| compound | system | functional | remark | result |
|---|---|---|---|---|
| F on O's site in amorphous In-Ga oxide (In:Ga = 1:5) | at an O site originally bonded to Ga at 1.84 Å, Ga at 1.87 Å, In at 2.09 Å | HSE | a learned potential made the glass; not checked against measurements; one site in one model; one of its charges may have a lower form; includes a lasting rearrangement of the glass | (+/-) thermodynamic transition level below the conduction band edge -0.58 eV |
| H interstitial in amorphous In-W-O (In:W = 5:1) | independent structural model 2 with 165 atoms | r²SCAN | a learned potential made the glass; not checked against measurements; the RPA puts such levels lower in energy | (+1/-1) transition level below the conduction band minimum (most stable site for each charge state, hydride only for charge -1) -0.90 eV; EC − ε(+1/-1) with each charge state at its lowest-energy site -0.52 eV |
| an adatom of Ge on free-standing monolayer h-BN | - | HSE | the conduction band edge is a weakly bound state; such values missed their lab check | (2+/+) thermodynamic transition level below the conduction band edge 6.97 eV; donor ionization energy (+/0) 4.45 eV; (0/-) thermodynamic transition level below the conduction band edge 0.70 eV |
| O-site vacancy in 5:1 In:Y amorphous oxide (cation atomic ratio) | first shell of O site = 4 In, mean, n = 5 sites | HSE | a learned potential made the glass; not checked against measurements; the RPA puts such levels lower in energy; some of its traps are shallow in r2SCAN, and may ionise in a larger cell; leaves out sites that trap nothing; at some sites another trap is over 1 eV lower | (2+/0) thermodynamic transition level below the conduction band edge -0.30 eV; depth of the ε(+2/0) transition level below the CBM, after any downhill hop at each charge -0.37 eV; Ec − Et(+2/0), both charges kept at one site -0.02 eV |
| an O vacancy in amorphous In-Si oxide (In:Si = 14:1) | mean over sites | DD-PBE0 | a learned potential made the glass; not checked against measurements; leaves out sites that trap nothing, so probably too deep for the whole film; some of its traps are shallow in r2SCAN, and may ionise in a larger cell | (2+/0) thermodynamic transition level below the conduction band edge -0.41 eV; depth of the ε(+2/0) transition level below the CBM, after any downhill hop at each charge -0.44 eV; Ec − Et(+2/0), both charges kept at one site -0.10 eV |
| H_O (one H on an O site) in amorphous In-Si-Zn oxide with In:Si:Zn = 3:1:2 | site average | r²SCAN | a learned potential made the glass; not checked against measurements; the RPA puts such levels lower in energy; some of its traps are shallow in r2SCAN, and may ionise in a larger cell; at some sites another trap is over 1 eV lower | (+/-) thermodynamic transition level below the conduction band edge -0.80 eV; depth of the ε(+1/-1) transition level below the CBM, after any downhill hop at each charge -0.95 eV |
| amorphous indium tin zinc oxide (In:Sn:Zn = 4:1:1 in atomic ratio) with interstitial hydrogen | independent structural model 5 with 150 atoms | HSE06 (relaxed in HSE06) | a learned potential made the glass; not checked against measurements; the RPA puts such levels lower in energy | (+1/-1) transition level below the conduction band minimum (most stable site for each charge state, hydride only for charge -1) -1.32 eV; EC − ε(+1/-1) with each charge state at its lowest-energy site -0.90 eV |
| amorphous indium hafnium zinc oxide (In:Hf:Zn = 3:1:2 in atomic ratio) with interstitial hydrogen | site average | HSE | a learned potential made the glass; not checked against measurements; the RPA puts such levels lower in energy | (+1/-1) transition level below the conduction band minimum (only hydride configurations counted for charge -1) -0.60 eV |
| interstitial O in amorphous InGaZnO4 of low density (4.75 g/cm³) | at a site where it rests at charge 0 as a peroxide ion, with O bonded to In at 2.17 Å, In at 2.25 Å, and O bonded to Zn at 2.09 Å, In at 2.16 Å | r²SCAN | a learned potential made the glass; not checked against measurements, and a related check on crystals missed; a single hole may be bound too weakly; one site in one model; includes a lasting rearrangement of the glass | (-/2-) thermodynamic transition level below the conduction band edge 1.17 eV; (-/2-) thermodynamic transition level above the valence band edge 0.44 eV |
| interstitial H in amorphous In-Sn oxide (In:Sn = 5:1) | mean over samples | HSE06 (relaxed in HSE06) | a learned potential made the glass; not checked against measurements; the RPA puts such levels lower in energy; some of its traps are shallow in r2SCAN, and may ionise in a larger cell | EC − ε(+1/-1) with each charge state at its lowest-energy site -1.06 eV |
| amorphous indium gallium zinc oxide (In:Ga:Zn = 2:1:1 in atomic ratio) with interstitial oxygen | at a site where it rests at charge 0 as a peroxide ion, with O bonded to In at 2.18 Å, Ga at 2.19 Å, In at 2.24 Å, and O bonded to In at 2.11 Å | HSE06 (relaxed in HSE06) | a learned potential made the glass; not checked against measurements, and a related check on crystals missed; one site in one model; a lower form of another sort isn't counted | (0/-) thermodynamic transition level below the conduction band edge 0.14 eV; (-/2-) thermodynamic transition level below the conduction band edge 1.52 eV; acceptor ionization energy (0/-) 2.28 eV; (-/2-) thermodynamic transition level above the valence band edge 0.90 eV |
| H interstitial in amorphous In-W-O (In:W = 14:1) | sample mean | HISS | a learned potential made the glass; not checked against measurements; single trapped electrons weren't searched, and may be lower in hybrids; some of its traps are shallow in r2SCAN, and may ionise in a larger cell | EC − ε(+1/-1) with each charge state at its lowest-energy site -0.56 eV |
| an O vacancy in amorphous In-Zn oxide (In:Zn = 1:3) | mean over samples | HSE06 (relaxed in HSE06) | a learned potential made the glass; not checked against measurements; the RPA puts such levels lower in energy; some of its traps are shallow in r2SCAN, and may ionise in a larger cell | EC − ε(+2/0) with each charge state at its lowest-energy site -0.37 eV |
| lithium ad-atom on a single freestanding sheet of 2H-phase MoTe₂ | - | HSE | the defect holds the carrier little better than the perfect sheet does; a charge is only barely stable; such values missed their lab check | (0/-) thermodynamic transition level below the conduction band edge 0.03 eV |
| monoclinic HfO₂ | Ar interstitial | HSE | the carriers may be the host's own; a lower state may be missing; the host's gap may be too narrow; this method missed its lab check | (0/-) thermodynamic transition level below the conduction band edge 0.26 eV |
| amorphous indium aluminum zinc oxide (In:Al:Zn = 3:1:2 in atomic ratio) with interstitial hydrogen | independent structural model 3 with 154 atoms | r²SCAN | a learned potential made the glass; not checked against measurements; the RPA puts such levels lower in energy | (+1/-1) transition level below the conduction band minimum (most stable site for each charge state, hydride only for charge -1) -1.10 eV |